DFT results

## Cu₇LaO₁₂ (Im3̄), neutral v_Cu (6-fold site), vs. pure elements, 40 atoms/cell
PET-OMat-S (machine-learned potential) results
E_form: 3.46 eV

## Ga₄Pd₂PtBa (R3̄m), neutral Nᵢ, vs. pure elements, 32 atoms/cell
DFT-r2SCAN results
E_form: 0.95 eV

## Mg₃S₂Se (Cc), neutral Se_S (site 2 of 2), vs. pure elements, 72 atoms/cell
DFT-PBEsol results
E_form: 0.44 eV

## HfGe₂SiO₈ (C2/m), neutral Hf_Ge, vs. pure elements, 24 atoms/cell
DFT-HSE06 results
remark: doubtful
E_form: -4.75 eV

## Ti₂WTa₃C₆ (P1̄), neutral v_Ta (site 2 of 2), vs. pure elements, 24 atoms/cell
DFT-HSE06 results
remark: doubtful: it includes the strain energy of another functional's geometry
E_form: 4.87 eV

## Al₃Fe₂Ca (Cmcm), neutral v_Al (8-fold site), vs. pure elements, 24 atoms/cell
SOGGA results
remark: doubtful: it includes the strain energy of another functional's geometry
E_form: 2.77 eV

## HfZrMoIr (F-43m), neutral Ir vacancy, 32-atom cell, from the pure elements
DFT-PBEsol results
E_form: 3.98 eV

## BiBa₄I₅ (Immm), neutral v_I (6-fold site), vs. pure elements, 30 atoms/cell
MACE-MPA-0 (machine-learned potential) results
E_form: 2.95 eV